Calculated properties

According to r2SCAN+rVV10, the (01-12) surface of K3Na3Bi7Te14 [R-3] has a surface energy of 0.38 J/m^2.

According to r2SCAN meta-GGA, the (001) surface of ZrCo2Si2 [P4/nmm] (no spin) has a surface energy of 2.51 J/m^2.

According to a fit to the RPA's screening (on r2SCAN's bands), AcZrO2N [Pna21] has a screening wavenumber of 1.43 Å⁻¹.

At the r2SCAN+rVV10 level, Bi2NiO4 [P4/ncc, tetragonal] shows a calculated density of 8.99 g cm⁻³, an energy relative to competing phases of 17 meV per atom and an energy of cohesion of 4.35 eV per atom.

According to r2SCAN meta-GGA, RbKTa2O6 [Fm-3m, cubic] has an enthalpy of formation of -2.88 eV per atom.

At the r2SCAN+rVV10 level, Li7BiTe2 [I4/mmm, tetragonal] shows a volume of 21.1 Å³/atom.

At the HSE06+D3 level, Tb2Te2S [R-3m] (remark: 4f moments left out) shows a net magnetization of 0.00 Bohr magnetons per atom.

According to r2SCAN+U, Fe7CrW12O48 [R3, rhombohedral] has a calculated band-gap energy of 2.37 eV.

According to r2SCAN meta-GGA, LaAlSi2 (01-12) [P-3m1, trigonal] has a surface energy of 0.78 J/m^2.

At the r2SCAN meta-GGA level, Fe6CuAlC [F-43m, cubic] shows a compression modulus of 163 GPa.

According to r2SCAN meta-GGA, TlCu2TaS4 (010) [Ama2, orthorhombic] has a surface energy of 0.12 J/m^2.

According to r2SCAN+rVV10, In3Al3SiS8 [P222] has a compression modulus of 34 GPa.

According to r2SCAN+rVV10, KBe6I13 [R-3, rhombohedral] has a calculated density of 4.15 g cm⁻³, an energy relative to competing phases of 79 meV per atom and an energy of cohesion of 2.83 eV per atom.

At the r2SCAN+rVV10 level, Co2GeSe [Pmc21, orthorhombic] shows a volume of 13.6 Å³/atom.

At the r2SCAN meta-GGA level, Sr23CdSi8O40 [P4, tetragonal] shows an enthalpy of formation of -3.16 eV per atom.

According to r2SCAN+rVV10, K2C2O4 [Pbam, orthorhombic] has a calculated density of 2.50 g cm⁻³, an energy relative to competing phases of 32 meV per atom and an energy of cohesion of 5.30 eV per atom.

At the r2SCAN meta-GGA level, NbMoN3 [Cmcm, orthorhombic] shows a net magnetization of 0.00 Bohr magnetons per atom.

According to r2SCAN meta-GGA, V4Mo3Tc (120) [Pmmm, orthorhombic] has an electron work function of 4.27 eV.

According to r2SCAN meta-GGA, BaIrZn [P63/mmc, hexagonal] has a compression modulus of 66 GPa.

According to r2SCAN+rVV10, Bi31MoAs16SeS31 [Pm] has a compression modulus of 38 GPa.

At the r2SCAN meta-GGA level, NaRhSi2O6 [C2/c, monoclinic] shows a volume of 10.7 Å³/atom.

At the r2SCAN+rVV10 level, Zr6SiBr12 [R-3] shows a compression modulus of 32 GPa.

At the r2SCAN meta-GGA level, CoTe3 [Pnnm, orthorhombic] shows an enthalpy of formation of -0.09 eV per atom.

According to a calculation of effective masses (r2SCAN on HSE06's structure, without spin-orbit coupling), Zn4B6O13 [I-43m] has a vertical energy spacing from the valence band edge to the next band below of 0.30 eV.

According to r2SCAN+D4, ZnMoTeO6 [P21212, orthorhombic] has a calculated density of 5.47 g cm⁻³ and an energy relative to competing phases of 8 meV per atom. In the lab, ZnMoTeO6 (P21212) shows a density of 5.3 g/cm³ (orthorhombic, directly measured, not from cell).

According to r2SCAN meta-GGA, Er2ZnSi3 [Fmmm] (remark: 4f levels left out) has a calculated band-gap energy of 0.00 eV.

According to r2SCAN+rVV10, zinc-blende CdTe (100) has a surface energy of 0.44 J/m^2.

At the r2SCAN meta-GGA level, InGeF7 [P-1, triclinic] shows a calculated density of 4.88 g cm⁻³, an energy relative to competing phases of -36 meV per atom and an energy of cohesion of 4.07 eV per atom.

According to r2SCAN+rVV10, Ge9Se2 [P-3m1] has an enthalpy of formation of -0.04 eV per atom.

At the r2SCAN meta-GGA level, TlBa2ReO6 [P21/c, monoclinic] shows an average surface energy of the equilibrium crystal shape of 0.44 J/m^2, a relative area of the most exposed facet family in the Wulff construction of 48 %, a Wulff shape flatness of 1.08, a degree of elongation of the equilibrium particle shape of 1.04, a sphericity of the Wulff shape of 0.88 and an E_f of a 5 nm nanoparticle of -2.212 eV per atom.

According to r2SCAN+rVV10, Sr8Zn4Ta3SbO20F4 [P1] has a volume of 12.7 Å³/atom.

At the r2SCAN+rVV10 level, Au2InBi2 (11-20) [P63/mmc, hexagonal] shows an electron work function of 4.26 eV.